With r2SCAN, we obtain for MgTa2C [R-3m] a formation enthalpy of -0.34 eV/atom. With PBEsol, we obtain for tetragonal CaMgIn [I4/mmm, No. 139] a formation enthalpy of -0.31 eV/atom. With PBEsol, we obtain for CaLa2Se3 [P-3m1] a formation enthalpy of -2.02 eV/atom. With MS-PBEl, we obtain for tetragonal HfMoCu [P4/nmm, No. 129] a formation enthalpy of -0.17 eV/atom. With PBEsol, we obtain for tetragonal MgNiP [P4/nmm, No. 129] a formation enthalpy of -0.65 eV/atom. With PET-MAD-S 1.6 (machine-learned potential), we obtain for tetragonal Ca2AuIn [P4/mmm, No. 123] a formation enthalpy of -0.70 eV/atom. With PET-OMAD-S (machine-learned potential), we obtain for monoclinic In2AlSbAs2 [Cm, No. 8] a formation enthalpy of -0.20 eV/atom. Calculations on rhombohedral CdAlSbS [R3m, No. 160] with r2SCAN yield a formation enthalpy of -0.59 eV/atom. Calculations on monoclinic Zr4SiGe7 [Cm, No. 8] with PET-MAD-S 1.6 (machine-learned potential) yield a formation enthalpy of -0.63 eV/atom. With PBEsol, we obtain for tetragonal Mo2PtNi [I4/mmm, No. 139] a formation enthalpy of -0.16 eV/atom. Calculations on monoclinic Ta3CN2 [Cm, No. 8] with HSE06 (remark: doubtful: it includes the strain energy of another functional's geometry) yield a formation enthalpy of -0.96 eV/atom. Calculations on rhombohedral HgIn4Sb4Se [R3m, No. 160] with r2SCAN yield a formation enthalpy of -0.25 eV/atom. Calculations on Hg3SSeTe [Cm] with PBEsol yield a formation enthalpy of -0.17 eV/atom. With PET-MAD-S 1.6 (machine-learned potential), we obtain for tetragonal Ta2AgCu [P4mm, No. 99] a formation enthalpy of 0.18 eV/atom. With PBEsol, we obtain for tetragonal VFe2ZnN [P4/mmm, No. 123] (remark: not the ground state) a formation enthalpy of -0.34 eV/atom. With optB86b-vdW, we obtain for tetragonal Ba2InO3F [P4/nmm, No. 129] (remark: doubtful: it includes the strain energy of another functional's geometry) a formation enthalpy of -2.77 eV/atom. Calculations on orthorhombic GaAlTe3 [Cmc21, No. 36] with HSE06+D3(BJ) yield a formation enthalpy of -0.43 eV/atom. Calculations on Cu2Ga2Se3Te [C2] with HSE06 yield a formation enthalpy of -0.57 eV/atom. With HSE06, we obtain for monoclinic Ga2AlB2Sb5 [Cm, No. 8] a formation enthalpy of 0.09 eV/atom. Calculations on tetragonal Li2SrSnSe4 [I-42m, No. 121] with r2SCAN yield a formation enthalpy of -1.33 eV/atom. Calculations on monoclinic LiGaSTe [Cc, No. 9] with vdW-DF3-opt1 yield a formation enthalpy of -0.85 eV/atom. With rSCAN, we obtain for orthorhombic Lu2ZnSb [Amm2, No. 38] (remark: doubtful: it includes the strain energy of another functional's geometry) a formation enthalpy of -0.72 eV/atom. Calculations on Mg2CuInS4 [I-42m] with LDA yield a formation enthalpy of -1.04 eV/atom. Calculations on monoclinic Si3GeC6 [Cm, No. 8] with PBEsol yield a formation enthalpy of 0.68 eV/atom.